DFT results

| Formula | Symmetry | Case | Functional | Remark | Energy of substitution [eV] |
|---|---|---|---|---|---|
| cubic CoInMn$_{2}$ | F$\bar{4}$3m | Zn$_\text{Co}$, 1 in 8 | N12 | doubtful: it includes the strain energy of another functional's geometry | 0.31 |
| rhombohedral GaInN$_{2}$ | R3m | O$_\text{N}$ (next to 1 Ga and 3 In), 1 in 14 | r2SCAN meta-GGA | - | -2.11 |
| triclinic Mo$_{2}$NbS$_{10}$Ta$_{2}$ | P1 | Sb$_\text{S}$ (site 5 of 10), 1 in 20 | rev-vdW-DF2 | doubtful: it includes the strain energy of another functional's geometry | 2.50 |
| tetragonal AlCaSi | I4$_{1}$md | Ga$_\text{Si}$, 1 in 10 | DFT (PBEsol) | - | 0.12 |